DFT results

| Formula | Symmetry | Functional | Elastic shear modulus [GPa] | Young's modulus E [GPa] |
|---|---|---|---|---|
| PbHf7Zr8O32 | I-42m | r2SCAN meta-GGA | 50 | 136 |
| TlBO<sub>2</sub> | R-3, #148 | r2SCAN meta-GGA | 7 | 17 |